First-principles data

Q: What does r²SCAN+rVV10 give for the band of the O-H stretch of OH bonded to Hf and Si (2 modes per cell) at the reacting site after the step O-H* + HfCl4 → O-HfCl3* + HCl on Si(111), with one OH on each top Si atom (1.2 nm² cell) (remark: an idealized termination; the product may have lower forms)?
A: The intensity-weighted ⟨ν̃_harm⟩ is 3677 1/cm, the anharmonic frequency (Morse estimate) is 3485 1/cm and the harmonic freq. (deuterated, H → D) is 2676 1/cm.

Task: estimate the rev-vdW-DF2 result for the reaction Ru(PhEt)(chd)* → Ru(cyclo[CH2CHCHCHCHCH])(PhEt)* + H* on Ru(10-15) precovered with 5.9 CO per nm² (1.69 nm² cell, PhEt: ethylbenzene, chd: 1,3-cyclohexadiene).
Answer: C-H separation at the saddle point for the dissociating bond 1.61 Å, abs(ν_imag) at the TS, rigid slab 851 1/cm, net charge on the adsorbate at the saddle point (Bader partitioning) -0.24 e and zero-point energy contribution to the forward activation barrier -0.11 eV

Task: estimate the RPBE//rev-vdW-DF2 result for the splitting of surface-bound SiH2I2 into adsorbed SiHI2 and one hydrogen adatom on the silicon-terminated (10-12) face of TaSi2 precovered with 9.2 chlorine atoms per square nanometer (1.53 nm² surface supercell) (remark: the layer has a lower arrangement that the search missed; the surface itself rearranges; counts from the reactant's rearranged layer; the top may be too high, as its layer is in a higher form than the reactant's; may include a further rebuilding of the surface; the layer is metastable).
Answer: energy of the activated complex relative to the reactant in the gas phase 3.24 eV

Task: estimate the HSE06 on r²SCAN geometries result for a Zn atom (bonded to 4 O; 3.46 Å from the defect) at an O vacancy (charge 0; the missing O was bonded to 2 Ga and 1 Zn; nearest metals Ga at 1.5 Å, Ga at 1.6 Å, Zn at 2.4 Å, Ga at 3.3 Å and Zn at 3.5 Å) in amorphous In-Ga-Zn oxide (In:Ga:Zn = 1:3:6) (remark: such values missed their lab check; a learned potential made the glass).
Answer: C_Q(⁶⁷Zn) 26.8 MHz